First-principles data

When tetragonal NiMoNb2Ti2 in P4mm ((110)-plane biaxial strain: +3%) is calculated with r2SCAN meta-GGA, the εzz (z normal to the (110) plane) is -3.882 %.

We ran HSE06 hybrid DFT on tetragonal TiSrO3 ((110)-plane biaxial strain: -0.75%) and found that its εzz (z normal to the (110) plane) is 0.504 %.

When tetragonal Co2CrGe in P4/mmm ((110)-plane biaxial strain: -0.8%) is calculated with DFT (PBEsol), the εzz (z normal to the (110) plane) is 1.005 %.

We ran r2SCAN meta-GGA on Mg4CuGa in I422 (+2.4% biaxial strain in the (110) plane) and found that its εzz (z normal to the (110) plane) is -1.272 %.

We ran r2SCAN meta-GGA on tetragonal Mo3GeSi5 in I4mm ((110)-plane biaxial strain: +1%) and found that its εzz (z normal to the (110) plane) is -0.331 %.

When tetragonal PdCaBN in P4/nmm ((110)-plane biaxial strain: +2%) is calculated with r2SCAN meta-GGA, the εzz (z normal to the (110) plane) is -0.915 %.

When rutile TaO2 in P42/mnm (-1.2% biaxial strain in the (110) plane) is calculated with r2SCAN meta-GGA, the εzz (z normal to the (110) plane) is 0.430 %.

When tetragonal IrCo3Fe2Ti6 in I4mm ((110)-plane biaxial strain: -4.5%) is calculated with DFT (PBEsol), the εzz (z normal to the (110) plane) is 6.159 %.